With DFT-PBEsol, we obtain for SnPt3S3Se3Te2 [Pm] a volumetric mass density of 7.892 g/cc, a mean nearest-neighbour distance of 2.481 Å, a unit-cell parameter a of 5.603 Å, a lattice constant b of 3.727 Å, a lattice parameter c of 13.02 Å and a β (conventional cell) of 90.11 degrees.
With DFT-PBEsol, we obtain for GeCSi6O16 [P-4] a volumetric mass density of 2.623 g/cc, a mean nearest-neighbour distance of 1.580 Å, a unit-cell parameter a of 6.751 Å, a lattice parameter c of 7.072 Å, a Ge–neighbour distance averaged over the 4 closest atoms of 1.747 Å and a C–neighbour distance averaged over the 4 closest atoms of 1.391 Å.
Calculations on ordered Sc₀.₅Al₀.₂₅In₀.₂₅N [Cm] with DFT-PBE yield a volumetric mass density of 5.342 g/cc, a mean nearest-neighbour distance of 2.173 Å, a unit-cell parameter a of 10.50 Å, a lattice constant b of 3.163 Å, a lattice parameter c of 5.460 Å and a β (conventional cell) of 99.49 degrees.
With DFT-PBE, we obtain for LaYAl2O6 [R32] a volumetric mass density of 5.813 g/cc, a mean nearest-neighbour distance of 2.003 Å, a unit-cell parameter a of 5.362 Å, a lattice parameter c of 13.00 Å, an Y–neighbour distance averaged over the 3 closest atoms of 2.290 Å and a La–neighbour distance averaged over the 3 closest atoms of 2.408 Å.
Calculations on CaCdC₂O₆ [R3̄] with DFT-PBEsol yield a volumetric mass density of 3.823 g/cc, a mean nearest-neighbour distance of 1.500 Å, a unit-cell parameter a of 4.987 Å, a lattice parameter c of 16.49 Å, a Ca–neighbour distance averaged over the 6 closest atoms of 2.342 Å and a Cd–neighbour distance averaged over the 6 closest atoms of 2.305 Å.
With DFT-PBEsol, we obtain for Ba3SrTe4 [Pm-3m] a volumetric mass density of 5.161 g/cc, a mean nearest-neighbour distance of 3.438 Å, a unit-cell parameter a of 6.875 Å, a Ba–neighbour distance averaged over the 6 closest atoms of 3.438 Å and a Sr–neighbour distance averaged over the 6 closest atoms of 3.438 Å.
Calculations on ordered Ta₀.₇₅Nb₀.₂₅AsO₅ [Pm] with DFT-PBE yield a volumetric mass density of 4.567 g/cc, a mean nearest-neighbour distance of 1.759 Å, a unit-cell parameter a of 6.949 Å, a lattice constant b of 5.568 Å, a lattice parameter c of 11.80 Å and a β (conventional cell) of 90.03 degrees.
With DFT (LDA), we obtain for BaCaHfTiO6 [I-4] a volumetric mass density of 6.698 g/cc, a mean nearest-neighbour distance of 2.088 Å, a Ti–neighbour distance averaged over the 6 closest atoms of 1.957 Å and a Hf–neighbour distance averaged over the 6 closest atoms of 2.056 Å.
Calculations on ordered SrAl₀.₇₅In₀.₂₅Sn [P3m1] with DFT (r2SCAN) yield a volumetric mass density of 4.788 g/cc, a mean nearest-neighbour distance of 2.980 Å, a unit-cell parameter a of 4.664 Å, a lattice parameter c of 18.80 Å, an In–neighbour distance averaged over the 7 closest atoms of 3.109 Å and an Al–neighbour distance averaged over the 7 closest atoms of 3.064 Å.
Calculations on ordered Zn₀.₁₂₅Cd₀.₈₇₅Te [P3m1] with DFT-PBEsol yield a volumetric mass density of 5.833 g/cc, a mean nearest-neighbour distance of 2.752 Å, a unit-cell parameter a of 9.087 Å, a lattice parameter c of 7.455 Å, a Cd–neighbour distance averaged over the 4 closest atoms of 2.807 Å and a Zn–neighbour distance averaged over the 4 closest atoms of 2.656 Å.
With DFT (r2SCAN), we obtain for SnGe₄CSi₁₄ [P1] a volumetric mass density of 3.393 g/cc, a mean nearest-neighbour distance of 2.256 Å, a unit-cell parameter a of 6.622 Å, a lattice constant b of 6.627 Å, a lattice parameter c of 10.16 Å and a C–neighbour distance averaged over the 4 closest atoms of 1.994 Å.
With DFT-PBEsol, we obtain for MgCdZnS₃ [C222₁] a volumetric mass density of 3.741 g/cc, a mean nearest-neighbour distance of 2.402 Å, a unit-cell parameter a of 5.569 Å, a lattice constant b of 17.02 Å, a lattice parameter c of 5.586 Å and a Cd–neighbour distance averaged over the 4 closest atoms of 2.515 Å.
Calculations on ordered Ga₀.₆In₀.₄As₀.₂Sb₀.₈ [Cm] with DFT (r2SCAN) yield a volumetric mass density of 5.551 g/cc, a mean nearest-neighbour distance of 2.618 Å, a unit-cell parameter a of 14.51 Å, a lattice constant b of 4.395 Å, a lattice parameter c of 10.77 Å and a β (conventional cell) of 119.3 degrees.
Calculations on ZrWN2O2 [Pc] with DFT-PBEsol yield a volumetric mass density of 8.537 g/cc, a mean nearest-neighbour distance of 1.980 Å, a unit-cell parameter a of 5.027 Å, a lattice constant b of 5.051 Å, a lattice parameter c of 5.201 Å and a β (conventional cell) of 99.23 degrees.
With DFT (r2SCAN), we obtain for Ga₆AsP₂Sb₃ [P31m] a volumetric mass density of 5.128 g/cc, a mean nearest-neighbour distance of 2.457 Å, a unit-cell parameter a of 7.115 Å, a lattice parameter c of 6.798 Å, an As–neighbour distance averaged over the 4 closest atoms of 2.525 Å and a P–neighbour distance averaged over the 4 closest atoms of 2.432 Å.
With DFT-PBEsol, we obtain for ZnCdSnO₄ [Pmc2₁] a volumetric mass density of 7.203 g/cc, a mean nearest-neighbour distance of 2.058 Å, a unit-cell parameter a of 3.145 Å, a lattice constant b of 5.292 Å, a lattice parameter c of 9.986 Å and a Cd–neighbour distance averaged over the 6 closest atoms of 2.353 Å.
Calculations on ordered Ta₀.₇₅Nb₀.₂₅C [Pm3̄m] with DFT-PBE yield a volumetric mass density of 12.63 g/cc, a mean nearest-neighbour distance of 2.240 Å, a unit-cell parameter a of 4.479 Å, a Ta–neighbour distance averaged over the 6 closest atoms of 2.240 Å and a Nb–neighbour distance averaged over the 6 closest atoms of 2.240 Å.
Calculations on Ge2Sb2Se2S3 [Cm] with DFT (LDA) yield a volumetric mass density of 5.178 g/cc, a mean nearest-neighbour distance of 2.567 Å, a unit-cell parameter a of 12.21 Å, a lattice constant b of 5.470 Å, a lattice parameter c of 8.611 Å and a β (conventional cell) of 134.2 degrees.
Calculations on ordered Ta₁.₅Nb₀.₅O₅ [Cm] with DFT-PBEsol yield a volumetric mass density of 6.857 g/cc, a mean nearest-neighbour distance of 1.929 Å, a unit-cell parameter a of 7.676 Å, a lattice constant b of 7.716 Å, a lattice parameter c of 6.786 Å and a β (conventional cell) of 106.5 degrees.
With DFT-PBEsol, we obtain for Zr₂CN [P4/mmm] a volumetric mass density of 7.061 g/cc, a mean nearest-neighbour distance of 2.304 Å, a N–neighbour distance averaged over the 6 closest atoms of 2.306 Å and a C–neighbour distance averaged over the 6 closest atoms of 2.306 Å.
With DFT-PBEsol, we obtain for Rb₂CdI₄ [I4/mmm] a volumetric mass density of 4.229 g/cc, a mean nearest-neighbour distance of 3.121 Å, a unit-cell parameter a of 5.897 Å, a lattice parameter c of 17.86 Å and a mean nearest-neighbor distance d_NN(I) of 2.930 Å.
Calculations on MgCd₂O₃ [Cm] with DFT (r2SCAN) yield a volumetric mass density of 5.577 g/cc, a mean nearest-neighbour distance of 2.078 Å and a Cd–neighbour distance averaged over the 4 closest atoms of 2.177 Å.
Calculations on CsRb₃PbCl₆ [R3̄c] with DFT-PBE yield a volumetric mass density of 3.335 g/cc, a mean nearest-neighbour distance of 3.105 Å, a unit-cell parameter a of 12.98 Å, a lattice parameter c of 16.56 Å, a Cs–neighbour distance averaged over the 6 closest atoms of 3.448 Å and a Rb–neighbour distance averaged over the 6 closest atoms of 3.490 Å.
With PBE+D3(BJ), we obtain for ordered Al₀.₅Ga₀.₅Cl₃ [C2] a volumetric mass density of 2.815 g/cc, a mean nearest-neighbour distance of 2.338 Å, a unit-cell parameter a of 5.995 Å, a lattice constant b of 10.38 Å, a lattice parameter c of 6.185 Å and a β (conventional cell) of 108.4 degrees.